[DFT (r2SCAN)] Ti30W7N39 (P-31m): G-modulus = 191 GPa, Young's modulus E = 470 GPa
[r2SCAN+rVV10] NaPtGa2 (Pnma): G-modulus = 34 GPa, Young's modulus E = 91 GPa
[DFT (r2SCAN)] Pd2PTe3 (#164): G-modulus = 16 GPa, Young's modulus E = 43 GPa
[r2SCAN+rVV10] 1T-TiSe2 (#164): G-modulus = 25 GPa, Young's modulus E = 61 GPa
[DFT (r2SCAN)] VCoSn4 (#125): G-modulus = 54 GPa, Young's modulus E = 135 GPa
[DFT-PBEsol] CoBe4Si (#216): G-modulus = 137 GPa, Young's modulus E = 319 GPa
[r2SCAN+U] Na4Ni7O16 (#2): G-modulus = 45 GPa, Young's modulus E = 115 GPa
[r2SCAN+U] SrV4O8 (#12): G-modulus = 40 GPa, Young's modulus E = 104 GPa
[DFT (r2SCAN)] johachidolite (CaAlB3O7): G-modulus = 130 GPa, Young's modulus E = 319 GPa
[DFT (r2SCAN)] Fe4GaAl5 (Pmmm): G-modulus = 75 GPa, Young's modulus E = 184 GPa
[DFT (r2SCAN)] Ag3ReO6 (#148): G-modulus = 29 GPa, Young's modulus E = 81 GPa
[DFT (r2SCAN)] Li2CuN (#164): G-modulus = 47 GPa, Young's modulus E = 119 GPa
[r2SCAN+U] CdMnO2 (#166): G-modulus = 57 GPa, Young's modulus E = 153 GPa
[DFT-PBEsol] Ba6SrCuSn8O24 (Amm2): G-modulus = 83 GPa, Young's modulus E = 210 GPa
[DFT (r2SCAN)] GaIr2O6 (#65): G-modulus = 108 GPa, Young's modulus E = 284 GPa
[DFT (r2SCAN)] Na6Ti14N21 (P-3): G-modulus = 96 GPa, Young's modulus E = 238 GPa
[DFT (r2SCAN)] PdCd2In (#194): G-modulus = 31 GPa, Young's modulus E = 82 GPa
[DFT (r2SCAN)] KNaCaTaAs3 (#62): G-modulus = 19 GPa, Young's modulus E = 47 GPa
[DFT (r2SCAN)] BaSnS2 (#14): G-modulus = 15 GPa, Young's modulus E = 39 GPa
[DFT (r2SCAN)] Ba2Pt2ZnIn (#115): G-modulus = 10 GPa, Young's modulus E = 28 GPa
[DFT (r2SCAN)] PtGa (P63/mmc): G-modulus = 34 GPa, Young's modulus E = 96 GPa
[DFT (r2SCAN)] ScNiAs (#62): G-modulus = 76 GPa, Young's modulus E = 193 GPa
[DFT (r2SCAN)] ordered Ge0.4375Si0.5625 (#1): G-modulus = 64 GPa, Young's modulus E = 153 GPa
[DFT (r2SCAN)] Ta2InC (#194): G-modulus = 111 GPa, Young's modulus E = 278 GPa